We ran transition-state theory on rev-vdW-DF2//r²SCAN+rVV10 on tetrakis(dimethylamido)hafnium adsorbed on a full inhibitor layer of methanethiol (bound by MeSH → CH3S* + ½ H2; 8.1 per nm²), less one molecule per cell, on bare W(110) (1.48 nm² cell, gas at 10 Pa) (remark: not checked against measurements; the reference layer relaxed to a lower form; with estimated vibrations) and found that its log10 of the equilibrium fractional coverage by the intact molecule, ignoring reactions (250 °C) is -9.7. We ran transition-state theory on HSE06-D3(BJ)//r²SCAN+rVV10 on bis(2,4-dimethylpentadienyl)ruthenium adsorbed on methylated amorphous SiO2 (a model of SiOCH), with 2.8 Si-CH3 and 1.4 OH per nm² (1.45 nm² cell, gas at 10 Pa) (remark: not checked against measurements; one patch of a glass that a learned potential made; the slab may have a lower form) and found that its log10 of the equilibrium fractional coverage by the intact molecule, ignoring reactions (250 °C) is -5.4. We ran transition-state theory on r²SCAN+rVV10 on tetraisopropoxohafnium adsorbed on a full inhibitor layer of butanethiol (bound by BuSH → C4H9S* + ½ H2; 5.7 per nm²), less one molecule per cell, on bare Ru(0001) (1.57 nm² cell, gas at 10 Pa) (remark: not checked against measurements; with estimated vibrations) and found that its log10 of the equilibrium fractional coverage by the intact molecule, ignoring reactions (250 °C) is -6.9. We ran transition-state theory on r²SCAN+rVV10 on bis(ethylcyclopentadienyl)ruthenium adsorbed on a full inhibitor layer of methanesulfonic acid (bound by MeSO3H + NH2* → CH3SO3* + NH3; 3.4 per nm²) on amorphous Si3N4 with surface densities of 4.3 NH2 and 4.3 NH per nm² (in-plane cell area 1.16 nm², pressure of the gas 10 Pa) (remark: not checked against measurements; one patch of a glass that a learned potential made; the slab has a lower form; with estimated vibrations) and found that its log10 of the equilibrium fractional coverage by the intact molecule, ignoring reactions (250 °C) is -7.7. We ran transition-state theory on r²SCAN+rVV10 on MoCl5 adsorbed on a full inhibitor layer of 1,2,4-triazole (bound by triazole + OH* → C2H2N3* + H2O; 2.7 per nm²) on OH-terminated amorphous Al2O3 (7.2 OH nm⁻²) (in-plane cell area 1.11 nm², pressure of the gas 10 Pa) (remark: not checked against measurements; one patch of a glass that a learned potential made; the slab has a lower form; with estimated vibrations) and found that its log10 of the equilibrium fractional coverage by the intact molecule, ignoring reactions (400 °C) is -1.0. When RuO4 adsorbed on a full inhibitor layer of acetic acid (bound by AcOH → C2H3O2* + ½ H2; 6.7 per nm²) on bare Cu(111) (1.48 nm² cell, gas at 10 Pa) is calculated with transition-state theory on optB88-vdW//r²SCAN+rVV10 (remark: not checked against measurements; the adsorbed precursor is ionized, so this holds only at about one per cell; with estimated vibrations), the log10 of the equilibrium fractional coverage by the intact molecule, ignoring reactions (250 °C) is -4.1. When HfCl4 adsorbed on hydroxylated monoclinic HfO2(-111), with 2.3 terminal OH and 2.3 bridging OH per nm² (1.31 nm² cell, gas at 10 Pa) is calculated with transition-state theory on optB88-vdW//r²SCAN+rVV10 (remark: not checked against measurements), the log10 of the equilibrium fractional coverage by the intact molecule, ignoring reactions (250 °C) is 0.0.